A film, in (11-20) orientation, of CdInPSe (about 8 Å thick (on the ordered crystal's own axes), with Sb for the outermost P) was studied in TASK, where its calculated minimum direct band gap equals 2.350 eV.

A (010) slab of orthorhombic CdZn4S3Te2 (Imm2, #44) (8.1 Å film) was studied in DFT (r2SCAN), where its calculated minimum direct band gap equals 1.377 eV.

A two-dimensional crystal of monoclinic Sb2AsS2 (C2/m, #12) (1 layer) was studied in r2SCAN+D3(BJ), where its calculated minimum direct band gap equals 1.410 eV.

Within HISS, tetragonal magnesium zirconium nitride (MgZrN2) (I41/amd, #141) is found to have a calculated minimum direct band gap of 2.190 eV.

NaLuSe2 (R-3m) was studied in HSE12, where its calculated minimum direct band gap equals 4.273 eV.

A (100) slab of monoclinic cadmium mercury zinc sulfide (CdHgZnS3) (P21, #4) (6.0 Å film) was studied in HISS, where its calculated minimum direct band gap equals 3.225 eV.

A (11-20) slab of rhombohedral barium palladium selenide (Ba2PdSe) (R-3m, #166) (6.8 Å film) was studied in hybrid DFT (HSE06), where its calculated minimum direct band gap equals 0.630 eV.

Within GAM, a (100) slab of orthorhombic In2PAs (Pca21, #29) (7.3 Å film) is found to have a calculated minimum direct band gap of 1.345 eV.